Crystal & Case & Functional & Remark & Result \\
\hline
an N vacancy with added H near the interface of Si3N4 on the polar faces of Al0.25Ga0.75N & 1.4 Å into the amorphous Si3N4 from interface 2, the N face, (000-1), of Al0.25Ga0.75N against Si3N4 & HSE06 & one site in one model; one charge is only metastable; the passivant doesn't stay bonded at the defect; its depth differs with its charge; this method missed its lab check & transition level above valence band of Al0.25Ga0.75N (+2/+1) 5.12 eV \\
complex of one oxygen vacancy and 2 hydrogen atoms near the interface of SiO2 on the polar surfaces of Al0.25Ga0.75N & 1.0 Å into the amorphous SiO2 from interface 1, the metal face, (0001), of Al0.25Ga0.75N against SiO2 & HSE06 & one site in one model; a metastable level; this method missed its lab check & transition level above valence band of Al0.25Ga0.75N (+2/+1) 3.31 eV; transition level above valence band of Al0.25Ga0.75N (+1/0) 0.92 eV \\